Computed values

orthorhombic lanthanum tantalate, -1.5% biaxial strain parallel to (100)
functional: PET-MAD-S 1.6 (machine-learned potential)
strain energy per atom: 3.991 meV per atom
average in-plane stress (tensile positive): -3.265 GPa

GaBP₂ in P3m1, trigonal, -1.5% biaxial strain parallel to (0001)
functional: LDA
strain energy per atom: 5.739 meV per atom
average in-plane stress (tensile positive): -4.160 GPa

calcium tungstate in I4₁/a, tetragonal, -0.75% biaxial strain parallel to (001)
functional: PET-MAD-S 1.6 (machine-learned potential)
strain energy per atom: 0.860 meV per atom
average in-plane stress (tensile positive): -1.426 GPa

PtPdSe₄ in P2₁/c, monoclinic, +4.5% equibiaxial strain in (001), other strain components zero
functional: r2SCAN+rVV10
strain energy per atom: 54.09 meV per atom
average in-plane stress (tensile positive): 7.974 GPa

ScInS₂ in R3m, rhombohedral, -1.2% biaxial strain parallel to (0001)
functional: PET-OMAD-S (machine-learned potential)
strain energy per atom: 1.920 meV per atom
average in-plane stress (tensile positive): -1.220 GPa

rock-salt magnesium oxide, +2.4% biaxial strain parallel to (110)
functional: PET-OMat-S (machine-learned potential)
strain energy per atom: 11.96 meV per atom
average in-plane stress (tensile positive): 8.023 GPa

NbPd₄ in I4/m, tetragonal, -1.5% equibiaxial strain in (001), other strain components zero
functional: PET-OMat-S (machine-learned potential)
strain energy per atom: 8.992 meV per atom
average in-plane stress (tensile positive): -6.247 GPa

ordered Hf₀.₅Zr₀.₅STe in Cm, monoclinic, +2% biaxial strain parallel to (100)
functional: rVV10
strain energy per atom: 6.513 meV per atom
average in-plane stress (tensile positive): 1.877 GPa